First-principles data

Within r2SCAN+U shifted to the HSE06 gap, VZnMg30O32 (space group P4/mmm) is found to have a static refractive index n(0) of 1.72, an electronic contribution to the dielectric constant of 2.95, a refractive index at a wavelength of 589 nm of 1.74, a Δn (long-wavelength limit) of 0.000, a birefringence Δn at 589 nm of 0.000 and a νd of 61.